Computed values

When V3Fe intermetallic (No. 225) is calculated with DFT-r2SCAN, the spin wave stiffness D is 2640 meV Å² and the exchange stiffness constant Aex is 14 pJ/m.
We ran r2SCAN+SOC on Sc2Co3Al intermetallic (No. 194) and found that its mL(Sc) with spins along the c direction is -0.007 μ_B, its mL(Al) with spins along the c direction is -0.004 μ_B, its m_orb(Sc) for M ∥ a is -0.012 μ_B and its m_orb(Al) for M ∥ a is -0.003 μ_B.
We ran DFT-r2SCAN on the 193Ir Mössbauer resonance in ZnCoIrO6 (zinc cobalt iridium oxide) (No. 163) and found that its quadrupole splitting ΔEQ of Ir is 1.10 mm/s, its principal component of the electric field gradient at the iridium site is 7.12 ×10²¹ V/m² and its ηQ(Ir) is 0.13.
When I4/mcm Ta2B(101) on R-3m GeSb2Te4(0001) is calculated with r2SCAN+rVV10 with HSE06 band edges (remark: this method failed a lab check: a barrier's change between two metals on one substrate), the n-type barrier height is -0.01 eV and the p-type barrier height is 0.14 eV.
We ran r2SCAN+rVV10 with HSE06 band edges on a vacancy on the tellurium sublattice (v_Te) in Cu6NbVTe8 (copper niobium vanadium telluride) (No. 111) (4n position, fractional coordinates 0.25, 0.25, 0.37) (remark: further charges may be stable) and found that its ZPL of the conduction-band-to-defect transition (initial charge state +1) is 0.90 eV, its reorganisation energy λ for electron capture by a centre of charge +1 is 0.05 eV, its emission peak energy for radiative electron capture in charge state +1 is 0.84 eV and its emission FWHM at room temperature for electron capture in charge state +1 is 0.12 eV.
We ran r2SCAN+SOC on CuCrZrSe4 (copper chromium zirconium selenide) (No. 74) and found that its Cr orbital magnetic moment (spin quantization axis along b) is 0.004 μ_B and its m_orb(Cr) for M ∥ a is 0.004 μ_B.
We ran r2SCAN with HSE06 band edges on cobalt at the aluminum position (Co_Al) in BaAl4O7 (barium aluminum oxide) (No. 31) (Wyckoff site 4b, x = 0.25, y = 0.18, z = 0.47, growth conditions minimizing the defect formation energy) and found that its midgap formation energy is 0.71 eV.
When Rb3U2S7 (rubidium uranium sulfide) (No. 12) is calculated with r2SCAN+rVV10, the atomisation energy per atom is 4.53 eV atom⁻¹ and the ρ_calc is 4.66 g cm⁻³.